First-principles data

crystal; symmetry; case; method; remark; result
AlN; -; H-vacancy pair (H_i–V_Al), charge 0, spin 1, about Cs symmetry, nucleus: Al with 4 N at 1.87 to 1.89 Å, 1.87 Å from the atom with the most spin, mean of 2 alike, the higher in isotropic coupling's size of 2 such; DD-PBE0 on HSE06 geometries; the isotropic part lacks core polarization; "isotropic hyperfine parameter a for ²⁷Al -13.8 MHz; axial part b of the aluminum-27 hyperfine interaction (A∥ = A_iso + 2b) 0.62 MHz"
InGaZnO4; P2/m, No. 10; F-Sn pair (F_i–Sn_Ga), Ga and Zn ordered in rows, charge +1, spin 1/2, about Cs symmetry, nucleus: Ga with 4 O at 1.81 to 1.86 Å, 1.81 Å from the atom with the most spin; HSE06; -; "⁶⁹Ga quadrupole coupling constant 17.3 MHz; η_EFG 0.11; local spin population from Voronoi analysis -0.010 electrons; s contribution to the site's PAW-sphere spin magnetisation -0.004 electrons; p contribution to the site's PAW-sphere spin magnetisation -0.007 electrons; d-orbital spin population in the atom's PAW sphere 0.002 electrons"
amorphous SiO2 with 4.1 OH per nm²; -; etch step (*O)2Si(OH)2 + HF(g) + H2O(g) → (*O)2SiF(OH) + H2O(g) + H2O(g) (HF replacing OH, with H2O as the proton's relay), at a site where one Si atom starts bonded to O at 1.60, O at 1.63, O at 1.64, O at 1.64 Å, 1.45 nm² cell; transition-state theory on RPBE//r2SCAN+rVV10; "r2SCAN+rVV10 missed its lab check on barriers; one patch of a glass that a learned potential made; one site of one small amorphous model; the products lie above the transition state; the surface is metastable, as it has a lower form"; "log10 of the rate constant (s⁻¹) from the adsorbed state at 25 °C -6.4; log10 of the rate constant (s⁻¹) from the adsorbed state at 250 °C 1.1; log10 of the rate constant (s⁻¹) from the adsorbed state at 600 °C 5.0"
gas-phase reaction Hf(NMe2)3 → Hf(NMe2)2 + NMe2; -; -; a collision-limit estimate on ωB97M(2)//PBE0-D3(BJ); not checked against measurements; "upper-limit estimate of log10(k∞ / s⁻¹) at T = 200 °C -20.6; upper-limit estimate of log10(k∞ / s⁻¹) at T = 300 °C -13.7; upper-limit estimate of log10(k∞ / s⁻¹) at T = 400 °C -8.8"
single Ag atom on free-standing graphene with a four-atom hole made by removing one C and the three atoms bonded to it, whose 6 rim atoms each carry one H; -; -; rev-vdW-DF2 on r2SCAN+rVV10 geometries; the same calculation in r2SCAN+rVV10 missed its lab check; "E_ads at the most favorable site, referenced to the isolated atom, positive for binding 0.69 eV; saddle-point energy for passing through, measured from the free-atom limit 0.29 eV; energy at the global minimum site vs. adatom on the pristine sheet -0.53 eV; transition-state energy of through-layer migration, adatom on the pristine layer as reference 0.46 eV"
diamond cubic Si; Fd-3m; interstitial C next to interstitial H, charge 0, C1 symmetry, local vibrational mode: the 3rd highest of 7, a bend or wag of H across its bond to C; r²SCAN; -; ¹²C→¹³C isotope shift of the harmonic frequency for the defect's C atom -2.7 cm-1
YAu2Si2; I4/mmm, No. 139; averaged over orientations, single crystal with fully diffuse surfaces; r2SCAN + a Boltzmann size-effect model; "not checked against measurements; its bulk resistivity comes from a calculation that missed its lab check"; "resistivity of a 5 nm wide square wire at 295 K 52.1 micro-ohm cm; resistivity of a 10 nm wide square wire at 295 K 35.0 micro-ohm cm; resistivity of a 20 nm wide square wire at 295 K 26.3 micro-ohm cm; resistivity of a 50 nm wide square wire at 295 K 21.3 micro-ohm cm"
pseudomorphic W/Au(111); -; -; r2SCAN+rVV10; -; "ε2 (ε1 ≥ ε2, tensile positive), principal misfit strain vs its own bcc (110) -8.3 %; higher principal coherency strain in the film, against its own bcc (110) (positive if tensile) 12.3 %; ε∥ relative to fcc (111) at the same atomic volume (+ tensile, − compressive) 2.9 %"
IrSi; Pnma, No. 62; unsupported nanowire of diameter 0.74 nm with its axis along [010], made, 10 atoms per repeat, as Ir5Si5, 300 K, current along the wire; PBEsol on rescaled r2SCAN geometries; "not checked against measurements; functionals differ widely on its moments; its moments gain little, and may vanish with more k-points"; "ballistic conductance 3.90 G₀; Sharvin conductance per unit area 0.700 ×10¹⁵ S/m²; ratio of ballistic conductance per cross-sectional area to that of the bulk 1.01; conductivity ratio σ/σ_bulk assuming equal, constant relaxation times 0.691"
0.25 ML O(hcp)/Ru(0001)-(2×2); -; C atom (bonded to 3 H and C) of intact adsorbed EtSH, coverage 0.99 per nm²; r2SCAN on r2SCAN+rVV10 geometries; -; "Bader charge on C in the ground state -0.02 e; q_Bader(C) with the core hole (hole charge included) -1.11 e; increase in the adsorbate's Bader electron population with the core hole (an overestimate of the charge transfer) 0.37"
amorphous In-Zn oxide (In:Zn = 5:1); -; "O atom (bonded to 2 In and 1 Zn; 2.73 Å from the defect) at interstitial H (charge +1; as a hydroxyl; nearest metals In at 2.4 Å, Zn at 2.5 Å, In at 2.6 Å, Zn at 2.9 Å and In at 3.2 Å)"; r²SCAN; "such values missed their lab check; a learned potential made the glass; the sign means little, as η is near 1"; "nuclear quadrupole coupling constant C_Q of ¹⁷O -4.65 MHz; quadrupolar asymmetry 0.95"
gas-phase DI channel e⁻ + POCl → 2e⁻ + PCl⁺ + O; -; -; B2GP-PLYP-D3(BJ)//ωB97X-D3(BJ); not checked against measurements; thermochemical reaction threshold ΔE(0 K) 15.58 eV
aqueous [SnF(OH)5]²⁻ ion; -; octahedral, singlet; ωB97M-V/SMD//B3LYP-D4 with no outer waters; -; "intrinsic atomic orbital (IAO) charge of the Sn atom 1.94 e; intrinsic atomic orbital (IAO) partial charge of the F ligand -0.73 e; mean IAO charge of the hydroxo ligands -0.64 e; maximum hydrogen IAO charge 0.375 e"
reaction of water with Si(SiH3)3-Br (a cluster model for silicon previously etched with a halogen) that breaks the Si-Br bond in aqueous solution; -; 3 further explicit waters, in pure water, an alternative to the lowest path found, direct path with no adduct; LC-ωPBE-D3(BJ)/SMD//B3LYP-D4; "this method missed its lab check; rough, as a constrained structure stands in for a saddle"; effective activation Gibbs energy at 25 °C (maximum rise above the lowest preceding minimum, reactants included) 28.1 kJ mol⁻¹
a shorted capacitor of wurtzite AlN (0001) between Cr(110) electrodes; -; 8 cation planes thick, bcc Cr strained to fit the film, abrupt single-domain model, planes counted from the interface that the polarization points away from; r2SCAN+rVV10; not checked against measurements; "out-of-plane polar off-centering of cations relative to anions in cation plane 7 0.60 Å; out-of-plane polar off-centering of cations relative to anions in cation plane 8 0.64 Å"
aqueous-phase oxidation of Ge(OH)2F-SiH3 (a cluster representing SiGe) at the Ge-Si bond by the HO2⁻ ion; -; 3 further explicit waters, etchant at 1 mol/L, multistep oxidation; PBE0-D3(BJ)/SMD//B3LYP-D4; "this method missed its lab check; ωB97M-V's barriers for Ge and SiGe are far above those from measured etch rates"; "effective activation Gibbs energy at 25 °C (maximum rise above the lowest preceding minimum, reactants included) 65.9 kJ mol⁻¹; log10 of the reaction rate per bond in 1/s from the Eyring equation at 25 °C with 1 M etchant 1.3"